Calculated properties

DFT-PBE gives tetragonal Mo$_{2}$N (I4$_{1}$/amd, no. 141) a magnetization M of 0.00 μB per atom.
Measurements on Pd2MnSn (Fm-3m) find a saturation moment per atom of 1.05 μB (ground state). HSEsol predicts that Pd2MnSn (Fm-3m) has a magnetization M of 1.14 μB per atom.
BEEF-vdW gives tetragonal RhTi a magnetization M of 0.00 μB per atom.
PBE+D3 gives full-Heusler SnVFe$_{2}$ (remark: in its own antiferromagnetic order) a magnetization M of 0.00 μB per atom.